CoNi3 [R-3m], (11-20) surface, 6.1 Å film | HSE (remark: doubtful: it includes the strain energy of another functional's geometry) | surface energy 1.61 J/m²